- YRu (Pm-3m): PET-OMAD-S (machine-learned potential) formation enthalpy -0.2 eV per atom
- ordered Zn0.5Cd0.5O (P-4m2): r2SCAN+D3(BJ) energy of mixing ΔE_mix (reference states: ZnO and CdO, both in space group F-43m) 22.86 meV per atom
- Zn6Te5S (Cm), -1% biaxial strain in the (001) plane: r2SCAN+D3(BJ) strain energy 1.812 meV per atom, mean in-plane stress (negative in compression) -1.102 GPa
- auricupride (AuCu3): MS-B86bl calculated bandgap 0.0 eV [experimental value: band gap = 0 eV (a metal, no gap)]